Computed values

[r2SCAN+rVV10] CuInGeSe4 (I-4): volume per atom = 24.4 Å3/atom
[DFT-PBE] monoclinic KLiBe₂Cl₆ (potassium lithium beryllium chloride) (C2/c), no spin: calculated band gap = 5.80 eV
[DFT-r2SCAN] hexagonal Y₃Mn₃Ga₂Ge (yttrium manganese gallium germanide) (P6̄2m): total magnetic moment per atom = 0.00 μB per atom
[DFT-r2SCAN] cubic intermetallic CsPdPb (F4̄3m): total magnetic moment per atom = 0.00 μB per atom
[DFT-r2SCAN] hexagonal CaMgSi (calcium magnesium silicide) (P6₃/mmc): heat of formation = -0.41 eV/atom
[DFT-r2SCAN] NbGaSi (C2/c): volume per atom = 15.5 Å3/atom
[r2SCAN+rVV10] orthorhombic ordered CsTe₀.₅Se₀.₅ (Imm2): volume per atom = 52.4 Å3/atom
[DFT-r2SCAN] hexagonal intermetallic GdAuSn (P6₃mc): largest site-resolved magnetic moment = 7.11 μ_B, saturation magnetic polarisation J_s = 0.00 T, Fermi-level spin polarization magnitude = 0.0 %, lowest energy among non-FM spin configurations, referenced to FM = -15 meV per magnetic atom
[DFT-r2SCAN] tetragonal Cl₂O (I4₁/amd): ε_elec from r2SCAN = 3.31
[r2SCAN+U] monoclinic CuNi₂O₃ (copper nickel oxide) (C2/c): volume per atom = 9.3 Å3/atom
[r2SCAN+rVV10] hexagonal LiBaVO₄ (lithium barium vanadium oxide) (P6₃): heat of formation = -2.91 eV/atom
[DFT-PBEsol] SrRh2GeAs (I4mm): calculated band gap = 0.00 eV
[DFT-PBE] ScCo3Si2 (P6/mmm): heat of formation = -0.68 eV/atom
[PBEsol+DMFT at 600 K with a fixed double counting] cubic intermetallic FeCo₂Be (Fm3̄m), double counting: fixed, kelvin: 600: smaller of the magnetic-ion shares of the valence and conduction band edge states in DMFT, taken as 0 when no gap exists or a wide band sets it = 0.0 %
[DFT-HSE06] monoclinic AuAt₂Cl (Cm): calculated minimum direct band gap = 1.69 eV
[DFT-PBE] tetragonal Mn₄Pt₄N (manganese platinum nitride) (P4/mmm): heat of formation = -0.32 eV/atom
[DFT-r2SCAN] monoclinic Ba₂FeO₄ (barium iron oxide) (C2/m): volume per atom = 16.1 Å3/atom
[DFT-PBE] LiLa3Sb2Te3 (P63/mcm): total magnetic moment per atom = 0.00 μB per atom
[DFT-r2SCAN] C15 CsBi₂: volume per atom = 39.0 Å3/atom
[r2SCAN+rVV10] hexagonal intermetallic KPbBi (P6₃mc): calculated band gap = 0.27 eV
[r2SCAN+rVV10] RuOCl2 (Immm): total magnetic moment per atom = 0.00 μB per atom
[DFT-r2SCAN] tetragonal Rb₂PdF₅ (rubidium palladium fluoride) (P4/mmm): total magnetic moment per atom = 0.00 μB per atom
[DFT-r2SCAN] brownmillerite Sr2In2O5 (Ima2): total magnetic moment per atom = 0.00 μB per atom
[DFT-r2SCAN] Cu2ZnSiTe4 (Pmn21): volume per atom = 26.6 Å3/atom